DFT results

Within PBEsol, ordered Sn2.5Ge0.5C2 (Cm) is found to have a formation energy of 0.79 eV/atom.